| formula | space group | case | theory | result |
|---|---|---|---|---|
| Hf₂Ge | I4/mcm | palladium incorporated on the germanium sublattice (PdGe), 12.5% Pd-doped | DFT (LDA) | N(E) within ~0.4 eV of EF 0.619 states/eV per atom |
| Ti₃Zn₃N | Fd-3m | sulfur incorporated on the nitrogen sublattice (SN), sublattice concentration 1/4 | MS-B86bl | N(E) within ~0.4 eV of EF 0.672 states/eV per atom |
| CoNiInSb | Pmma | neutral Co-on-Sb antisite, 32-atom cell | HISS | N(E) within ~0.4 eV of EF 0.358 states/eV per atom; degree of spin polarisation around EF -0.80 %; net spin magnetization integrated over the cell 15.63 Bohr magnetons; maximum atom-resolved spin moment 2.059 Bohr magnetons |
| A15 V₃Pd | Pm-3n | silicon incorporated on the palladium sublattice (Si(Pd)), 25% Si-doped | DFT (r2SCAN) | N(E) within ~0.4 eV of EF 0.926 states/eV per atom |
| Ca₃Ni₂Sn₄ | C2/m | - | DFT-PBEsol | N(E) within ~0.4 eV of EF 0.547 states/eV per atom |
| Au₅Cu₇ | C2/m | neutral missing copper atom (VCu) (site 3 of 4), 36-atom supercell | DFT (LDA) | N(E) within ~0.4 eV of EF 0.292 states/eV per atom |
| MgSn₂HgTe₄ | P2/m | - | AM05 | N(E) within ~0.4 eV of EF 0.314 states/eV per atom |
| ordered Ta₀.₂Nb₁.₈C | P3m1 | - | AM05 | N(E) within ~0.4 eV of EF 0.488 states/eV per atom |
| Ti₂MoCu | Fm-3m | - | hybrid DFT (HSE06) | N(E) within ~0.4 eV of EF 0.619 states/eV per atom |
| WSnS₄ | Cm | - | rev-vdW-DF2 | N(E) within ~0.4 eV of EF 0.383 states/eV per atom |
| YSc₃Cu₄ | P4/mmm | neutral missing scandium atom (VSc) (site 3 of 3), 32-atom supercell | BEEF-vdW | N(E) within ~0.4 eV of EF 0.865 states/eV per atom |
| Nb₆FeRh | Pm-3 | - | mBEEF | N(E) within ~0.4 eV of EF 0.781 states/eV per atom |
| YB₂C | Pbam | - | r²SCAN+D3(BJ) | N(E) within ~0.4 eV of EF 0.188 states/eV per atom |
| Ni8In2Bi | P4/mmm | neutral Ni-on-In antisite, 44-atom cell | r²SCAN+rVV10 | N(E) within ~0.4 eV of EF 0.780 states/eV per atom; degree of spin polarisation around EF -35.54 %; net spin magnetization integrated over the cell 7.158 Bohr magnetons; maximum atom-resolved spin moment 0.904 Bohr magnetons |
| Rh₃CoNi₁₂ | P4/mmm | platinum incorporated on the nickel sublattice (PtNi) (site 2 of 5), 8.33% Pt-doped | HISS | N(E) within ~0.4 eV of EF 0.312 states/eV per atom; degree of spin polarisation around EF -30.24 %; net spin magnetization integrated over the cell 16.16 Bohr magnetons; maximum atom-resolved spin moment 1.996 Bohr magnetons |
| B11 TiAu | - | calcium incorporated on the titanium sublattice (CaTi), sublattice concentration 1/16 | DFT (r2SCAN) | N(E) within ~0.4 eV of EF 0.635 states/eV per atom |